Computed values

r²SCAN+rVV10 gives a two-dimensional (2D) nanosheet of PbSnI6 (R3) (2 layers) an electron affinity of 5.35 eV.
LDA gives a neutral N-on-Br antisite in ZnN4H8Br2 (C2/m) (30-atom cell) a net spin moment of the cell of 2 μB and a largest spin moment on one atom of 1.945 μB.
MACE-MPA-0 (machine-learned potential) predicts that AgAl5 (C2/m) has a formation energy of 0.00 eV per atom.
HSEsol predicts that an YScN2(010) slab (C2/m) (6.6 Å film) has a calculated smallest direct gap of 1.898 eV.
TPSS predicts that neutral antisite Be on the As sublattice in ordered KBeAs0.5P0.5 (P-6m2) (24-atom cell) (remark: doubtful) has a net spin moment of the cell of 0.930 μB and a largest spin moment on one atom of 0.102 μB.
HSE gives ordered Sn0.5Ge0.5O2 (P2_1/c) a calculated smallest direct gap of 2.603 eV.
HSE03 predicts that a MgO(110) slab (Fm-3m) (22.5 Å film) has a calculated smallest direct gap of 3.239 eV. When bulk MgO (Fm-3m) is measured, the band gap is 7.8 eV (direct).
PET-OMAD-S (machine-learned potential) predicts that a CoTe2(110) slab (Pa-3) (8.9 Å film) has a surface energy of 0.70 J/m².
GGA-PBE predicts that the (100) surface of TaMo (Cmmm) (9.6 Å film) has a density of states within about 0.2 eV of the Fermi level of 1.221 states/eV per atom.
GGA-PBEsol gives S substituting for Cl in K2PtCl4 (P4/mmm) (1 in 16) a net spin moment of the cell of 1 μB and a largest spin moment on one atom of 0.328 μB.
GGA-PBE gives a neutral Mo monovacancy (site 3 of 3) in ordered W0.25Mo0.75S1.5Se0.5 (P3m1) (36-atom cell, from the pure elements) (remark: doubtful: it includes the strain energy of another functional's geometry) a formation energy of 5.44 eV.
r²SCAN+rVV10 predicts that a two-dimensional (2D) nanosheet of ordered In0.75Ga0.25Te (Pm) (2 layers) has an electron effective mass of 0.18 electron masses.
LDA predicts that a neutral Zr interstitial in ZrTe2 (P-3m1) (under +1% of biaxial strain in the (0001) plane, 27-atom cell) has a density of states within about 0.4 eV of the Fermi level of 0.412 states/eV per atom.
rVV10+SOC gives the (100) surface of D022 NbAl3 (I4/mmm) (7.7 Å film) a work function of 4.46 eV.
GGA-PBEsol predicts that thenardite (Na2SO4) (Fddd) has a calculated smallest direct gap of 5.129 eV.
WC predicts that the neutral H interstitial in ReSTe (I-4m2) (24-atom cell) has a calculated gap between filled and empty levels of 0.000 eV.